Computed values

tetragonal ZnAu₂O₄ (I4₁/amd) / DFT (r2SCAN) / mean phonon frequency (Zn) 183 cm-1 / mean phonon frequency (Au) 155 cm-1 / mean phonon frequency (O) 463 cm-1
orthorhombic Sr₂Cu₂Zn (Immm) / DFT (r2SCAN) / superconducting temperature at other mu star (0.10) 0.38 K / superconducting temperature at other mu star (0.16) 0.00 K
triclinic BaCu₂SiSeS₃ (P1) / hybrid DFT (HSE06) / electronic permittivity 5.26 / refractive index 2.29 / birefringence 0.242 / reflectance below the gap 0.154 / electronic polarisability 25.7 Å³ per formula unit
SnSe3 (P21/m) / r²SCAN+rVV10 / mean on site force constant (Sn) 69 N/m / mean on site force constant (Se) 101 N/m
D022 TaAl3 (I4/mmm) / DFT (r2SCAN) / thermal expansion at 300 K (a) 7.6 ppm/K / thermal expansion at 300 K (b) 7.6 ppm/K / thermal expansion at 300 K (c) 10.3 ppm/K; vs experiment: linear thermal expansion coefficient = 11.7 10⁻⁶/K
monoclinic Mg₂HfZrN₄ (P2/m), hole carriers / HSE06+SOC / Seebeck coefficient at 300 K (doping 1e+18 per cm³) 563 μV/K / Seebeck coefficient at 300 K (doping 1e+19 per cm³) 372 μV/K / Seebeck coefficient at 300 K (doping 1e+20 per cm³) 213 μV/K / Seebeck coefficient at 300 K (doping 1e+21 per cm³) 76 μV/K
LaScGeO5 (C2/c), electrons / HSE06+SOC / highest power factor over relaxation time (300 K) 2.8 ×10¹⁰ W/(m K² s) / highest power factor over relaxation time (600 K) 7.6 ×10¹⁰ W/(m K² s) / highest power factor over relaxation time (900 K) 13 ×10¹⁰ W/(m K² s)
scottyite (BaCu₂Si₂O₇), at 600 K / DFT (r2SCAN) / frequency below which heat is carried in 100 nm grains (50%) 68 cm-1 / frequency below which heat is carried in 100 nm grains (90%) 322 cm-1
orthorhombic calcium zirconium sulfide (Pnma), at 300 K / DFT (r2SCAN) / lattice thermal conductivity 2.6 W/(m K) / isotopically pure lattice thermal conductivity 2.6 W/(m K) / lattice thermal conductivity in 100 nm grains 2.1 W/(m K) / lattice thermal diffusivity 1.4 mm²/s / isochoric heat capacity 1.81 MJ/(m³ K) / heat capacity weighted anharmonic linewidth percent of frequency 2.1
cubic La₃YO₆ (Ia3̄), hole carriers / HSE06+SOC / highest power factor over relaxation time (300 K) 3.7 ×10¹⁰ W/(m K² s) / highest power factor over relaxation time (600 K) 6.4 ×10¹⁰ W/(m K² s) / highest power factor over relaxation time (900 K) 8.0 ×10¹⁰ W/(m K² s)
orthorhombic zinc metavanadate (Pbcn), at 300 K / DFT (r2SCAN) / lattice thermal conductivity 3.2 W/(m K) / isotopically pure lattice thermal conductivity 3.2 W/(m K) / lattice thermal conductivity in 100 nm grains 2.7 W/(m K) / lattice thermal diffusivity 1.0 mm²/s / isochoric heat capacity 3.02 MJ/(m³ K) / heat capacity weighted anharmonic linewidth percent of frequency 2.9
CaSnO3 (Pnma), electrons / r²SCAN+SOC / Seebeck coefficient at 900 K (doping 1e+18 per cm³) -524 μV/K / Seebeck coefficient at 900 K (doping 1e+19 per cm³) -328 μV/K / Seebeck coefficient at 900 K (doping 1e+20 per cm³) -148 μV/K
RbEu3F10 (Fm-3m), at 300 K / DFT (r2SCAN) / frequency below which heat is carried (50%) 46 cm-1 / frequency below which heat is carried (90%) 129 cm-1
α-manganese tetrafluoride, at 600 K / r²SCAN+U / lattice thermal conductivity (a) 1.9 W/(m K) / lattice thermal conductivity (b) 1.9 W/(m K) / lattice thermal conductivity (c) 0.63 W/(m K)
monoclinic In₂GaF₅ (C2/c) / r²SCAN+rVV10 / vibrational free energy (50 K) 40 meV/atom / vibrational free energy (100 K) 35 meV/atom / vibrational free energy (200 K) 15 meV/atom / vibrational free energy (298 K) -14 meV/atom / vibrational free energy (600 K) -145 meV/atom / vibrational free energy (1000 K) -377 meV/atom
rhombohedral indium fluoride (R3̄c) / DFT (r2SCAN) / percent change of axes for 1 percent of volume (a) 0.58 / percent change of axes for 1 percent of volume (c) -0.16